Simulation summary

1. InGaSn4 (space group Immm): r2SCAN meta-GGA Bader volume averaged over In sites 24.6 Å3, Bader volume averaged over Ga sites 22.5 Å3, Bader volume averaged over Sn sites 27.2 Å3
2. CrN (space group P63/mmc, #194): r2SCAN meta-GGA Bader volume averaged over Cr sites 7.8 Å3, Bader volume averaged over N sites 9.8 Å3
3. LaYRhCu (space group Amm2, #38): r2SCAN meta-GGA Bader volume averaged over La sites 22.9 Å3, Bader volume averaged over Y sites 17.6 Å3, Bader volume averaged over Rh sites 27.5 Å3, Bader volume averaged over Cu sites 23.3 Å3
4. Y5AuTe4 (space group I4/m): r2SCAN+rVV10 Bader volume averaged over Y sites 16.8 Å3, Bader volume averaged over Au sites 40.2 Å3, Bader volume averaged over Te sites 40.3 Å3
5. PuZrAs2 (space group R-3m, #166): r2SCAN meta-GGA Bader volume averaged over Pu sites 21.2 Å3, Bader volume averaged over Zr sites 14.8 Å3, Bader volume averaged over As sites 27.3 Å3
6. Pt2O3F2 (space group P-1, #2): r2SCAN meta-GGA Bader volume averaged over Pt sites 12.5 Å3, Bader volume averaged over O sites 10.5 Å3, Bader volume averaged over F sites 11.2 Å3
7. C5H6OS2 (space group P21/c, #14): r2SCAN+rVV10 Bader volume averaged over C sites 9.3 Å3, Bader volume averaged over H sites 6.1 Å3, Bader volume averaged over O sites 18.7 Å3, Bader volume averaged over S sites 24.8 Å3
8. Ti5IrPd4 (space group P4/mmm): r2SCAN meta-GGA Bader volume averaged over Ti sites 10.4 Å3, Bader volume averaged over Ir sites 20.7 Å3, Bader volume averaged over Pd sites 20.2 Å3
9. Na2Cu2S3 (space group C2/m, #12): r2SCAN meta-GGA Bader volume averaged over Na sites 9.0 Å3, Bader volume averaged over Cu sites 13.1 Å3, Bader volume averaged over S sites 27.2 Å3
10. Sc2Ru6BC (space group Fm-3m, #225): r2SCAN meta-GGA Bader volume averaged over Sc sites 9.9 Å3, Bader volume averaged over Ru sites 17.0 Å3, Bader volume averaged over B sites 6.8 Å3, Bader volume averaged over C sites 7.2 Å3
11. HfZr3Sb4 (space group P3m1): r2SCAN meta-GGA Bader volume averaged over Hf sites 16.2 Å3, Bader volume averaged over Zr sites 16.3 Å3, Bader volume averaged over Sb sites 33.3 Å3
12. SrFeO3 (space group C2/m, #12): r2SCAN+U Bader volume averaged over Sr sites 15.6 Å3, Bader volume averaged over Fe sites 6.6 Å3, Bader volume averaged over O sites 12.2 Å3
13. Sr2PdPt (space group Fm-3m, #225): r2SCAN meta-GGA Bader volume averaged over Sr sites 18.2 Å3, Bader volume averaged over Pd sites 29.2 Å3, Bader volume averaged over Pt sites 33.5 Å3
14. pyrite-type SiAs2: r2SCAN meta-GGA Bader volume averaged over Si sites 12.1 Å3, Bader volume averaged over As sites 21.7 Å3
15. Ag3ZrBr8 (space group R-3m, #166): r2SCAN+rVV10 Bader volume averaged over Ag sites 19.3 Å3, Bader volume averaged over Zr sites 12.8 Å3, Bader volume averaged over Br sites 33.5 Å3
16. Sr2AuSn3 (space group Cm, #8): r2SCAN meta-GGA Bader volume averaged over Sr sites 20.7 Å3, Bader volume averaged over Au sites 31.6 Å3, Bader volume averaged over Sn sites 32.7 Å3
17. olivine-type LiNiAsO4: r2SCAN+U Bader volume averaged over Li sites 3.0 Å3, Bader volume averaged over Ni sites 9.1 Å3, Bader volume averaged over As sites 7.5 Å3, Bader volume averaged over O sites 13.5 Å3
18. Nb2Ni2In (space group P4/mbm, #127): r2SCAN meta-GGA Bader volume averaged over Nb sites 14.6 Å3, Bader volume averaged over Ni sites 14.6 Å3, Bader volume averaged over In sites 18.8 Å3
19. Ta2Ni3Pd4 (space group C2/m, #12): r2SCAN meta-GGA Bader volume averaged over Ta sites 12.9 Å3, Bader volume averaged over Ni sites 12.0 Å3, Bader volume averaged over Pd sites 15.7 Å3
20. NiRu2 (space group C2/c, #15): r2SCAN meta-GGA Bader volume averaged over Ni sites 10.3 Å3, Bader volume averaged over Ru sites 13.6 Å3
21. BaMgCr2O8 (space group P-3m1, #164): r2SCAN meta-GGA Bader volume averaged over Ba sites 23.9 Å3, Bader volume averaged over Mg sites 4.6 Å3, Bader volume averaged over Cr sites 7.2 Å3, Bader volume averaged over O sites 17.0 Å3
22. LaPd4Ag2 (space group I4/mmm, #139): r2SCAN meta-GGA Bader volume averaged over La sites 20.2 Å3, Bader volume averaged over Pd sites 18.6 Å3, Bader volume averaged over Ag sites 16.6 Å3
23. Ti2InSb3 (space group P-4m2, #115): r2SCAN meta-GGA Bader volume averaged over Ti sites 12.3 Å3, Bader volume averaged over In sites 20.8 Å3, Bader volume averaged over Sb sites 28.7 Å3
24. C9H12N2O3S (space group P-1, #2): r2SCAN+rVV10 Bader volume averaged over C sites 9.1 Å3, Bader volume averaged over H sites 5.7 Å3, Bader volume averaged over O sites 16.4 Å3, Bader volume averaged over N sites 18.0 Å3, Bader volume averaged over S sites 17.1 Å3